Computed values

bare Cu(111) surface, (cyclopentadienyl)tris(dimethylamido)hafnium adsorbed on a full inhibitor layer of hexanethiol (bound by HexSH → C6H13S* + ½ H2; 6.1 per nm²), 1.48 nm² of surface per supercell / rev-vdW-DF2//r2SCAN+rVV10 (remark: not checked against measurements) / molecular adsorption energy (negative if bound) -0.42 eV